r2SCAN + spin-orbit coupling run on Sr3SnTe4 (space group P4/mmm), p-type transport (remark: The undoped crystal's own electrons and holes change the coefficient by 10 μV/K or more up to 10¹⁸ per cm³ at 900 K, and the second set's often at heavier doping and lower temperature too. Those values hang on the gap, and on giving electrons and holes the same relaxation time. r2SCAN usually makes a gap too narrow. HSE06 gives these bands a gap of 1.06 eV) finished: Seebeck coefficient at 900 K (doping 1e+18 per cm³) = 463 μV/K, Seebeck coefficient at 900 K (doping 1e+19 per cm³) = 344 μV/K, Seebeck coefficient at 900 K (doping 1e+20 per cm³) = 172 μV/K, Seebeck coefficient at 900 K (doping 1e+21 per cm³) = 83 μV/K